At the PET-OMat-S (machine-learned potential) level, CdZnS2 in R3m (-2.4% uniaxial strain along [0001]) shows a volume of 22.9 Å³/atom.

According to MACE-MPA-0 (machine-learned potential), Nb4WSi in P4/mcc has a volume of 17.4 Å³/atom.

According to DFT-PBE, MnSiTa in Ima2 has a volume of 13.7 Å³/atom.

According to DFT-r2SCAN, AlMn3 in I4/mmm (+2% (001) biaxial strain) (remark: doubtful) has a volume of 13.6 Å³/atom.